When a (10-10) film of LuAgSn (about 8 Å thick, with Cu for the outermost Ag) is calculated with DFT (PBEsol), the theoretical E_gap is 0.0 eV.
When the orthorhombic BaVS3 (110) surface (17.2 Å thick layer) is calculated with HSE06 hybrid DFT (remark: doubtful), the theoretical E_gap is 0.4 eV.